r2SCAN meta-GGA run on BaAuGaGe₂ (I4̄m2) finished: bare conduction-electron plasma energy Ep = 3.90 eV, lowest of the three principal unscreened plasma energies = 3.58 eV, lowest plasmon frequency = 12.58 eV, absorptance averaged over the solar spectrum in the opaque limit = 42 %, visible light transmittance of a 10 nm film = 20 %, width of the photon-energy range with hyperbolic dispersion = 0.00 eV
r2SCAN meta-GGA run on V₁₂PtAl₃ (Pmmm) finished: formation energy from the elements = -0.27 eV/atom
r2SCAN meta-GGA run on ZrNb₄Mn₅ (P4/mmm) finished: ρλ product along the least favorable axis = 54.2 ×10⁻¹⁶ Ω m², degree of spin polarization of the current = -6 %
HSE06 hybrid DFT run on Ba6SbTe2I3 (C2/m) finished: computed Eg (with SOC) = 0.00 eV
r2SCAN meta-GGA run on Mg₃Ni₂Sn (Fd3̄m) finished: interband imaginary permittivity ε″ at 0.5 eV = 23, interband imaginary permittivity ε″ at 0.75 eV = 40, interband imaginary permittivity ε″ at 1 eV = 38, interband imaginary permittivity ε″ at 1.25 eV = 42, interband imaginary permittivity ε″ at 1.5 eV = 40, interband imaginary permittivity ε″ at 2 eV = 21
r2SCAN meta-GGA run on Ba₃Zn₄Ga₄ (Immm) finished: C_abs/V of a small sphere in water (400–700 nm) = 21 μm²/μm³, C_abs/V of a small sphere in water (700–1350 nm) = 6.9 μm²/μm³
r2SCAN meta-GGA run on SrCuIn₂ (Cmcm) finished: n(Cu 3d) per atom summed over filled states = 9.8, normalized first moment of the occupied Cu 3d projected density of states about EF = -3.21 eV, n(In 5s) per atom summed over filled states = 1.3, normalized first moment of the occupied In 5s projected density of states about EF = -5.47 eV, n(In 5p) per atom summed over filled states = 2.5, normalized first moment of the occupied In 5p projected density of states about EF = -2.48 eV
r2SCAN meta-GGA run on Rb₂AgBrF₃ (Amm2) finished: energy above the ground-state hull = 26 meV per atom, cohesion energy = 3.22 eV/atom, volumetric mass density = 4.25 g/cm³
r2SCAN+rVV10 run on Sr(H2SO4)(HSO4)2 (P-1) finished: band gap pressure coefficient = 99.5 meV/GPa, computed volume deformation potential of the band gap aV = -2.14 eV, computed slope of the minimum direct gap vs. ln(V/V0) = -2.41 eV, bulk modulus = 21.5 GPa
r2SCAN meta-GGA run on Pd₃PtIn₄ (R3̄m) finished: ρλ product along the least favorable axis = 10.6 ×10⁻¹⁶ Ω m²
r2SCAN meta-GGA run on β-LuAlB₄ finished: lutetium 5d density of states at the Fermi energy per eV per lutetium atom = 0.26, lutetium 4f density of states at the Fermi energy per eV per lutetium atom = 0.004, aluminum 3p density of states at the Fermi energy per eV per aluminum atom = 0.036, boron 2p density of states at the Fermi energy per eV per boron atom = 0.074
r2SCAN meta-GGA run on Fe₃Ga₂ (R3̄m) finished: volumetric mass density = 7.44 g/cm³
r2SCAN meta-GGA run on Ta₂V₄Ge₃N₃ (C2/c) finished: formation energy from the elements = -0.74 eV/atom
r2SCAN shifted to the HSE06 gap run on Sr₄Al₆MoO₁₆ (I4̄m2) finished: RI (long-wavelength limit) = 1.64, clamped-ion dielectric permittivity ε(∞) = 2.69, index of refraction n for 589 nm light = 1.66, birefringence Δn at long wavelengths = 0.005, birefringence Δn at 589 nm = 0.005, Abbe coefficient = 47
r2SCAN+U run on Rb₂KCeF₆ (P2₁/c) finished: unsigned quadrupole coupling constant (QCC) of K = 1.15 MHz, maximum potassium nuclear quadrupole resonance (NQR) frequency = 0.581 MHz
r2SCAN+U run on K₂GeVF₆ (P1̄) finished: 300 K effective density of valence-band states NV = 1.2e+21 cm⁻³, splitting between the top valence band and the next same-spin band = 0.00 eV, energy separation between the spin-up and spin-down valence-band maxima = 2.44 eV